Calculated properties

Calculations on an SnS-type monolayer of SnTe (at +4% strain along the armchair axis with the other axis held, relaxed from a polar start) with DFT (LDA) (remark: not checked against measurements) yield a unit-cell length along the armchair direction of 4.613 Å, a lattice parameter in the zigzag direction of 4.436 Å, a height difference h between the uppermost and lowermost atomic planes of 3.05 Å, a polar metal displacement (armchair direction) of 0.194 Å, an in-plane dipole moment per unit area (2D polarization) of 205 pC/m and a mean effective charge of a metal cation over its polar off-centre shift of 6.7 e.